DFT results

When the δ-Ni₂Si(100) slab in which one Si atom 3.5 Å below the Ni-terminated surface is replaced by Sb (indexed with b < a < c) is calculated with rev-vdW-DF2, the vertical position of Sb above the clean surface's outermost atoms is -3.32 Å, the Sb offset from the lattice site is 0.21 Å, the distance from the antimony atom to its nearest nickel neighbor is 2.42 Å, the Bader effective charge of Sb is 0.38 e and the maximum displacement of the host atoms is 0.40 Å.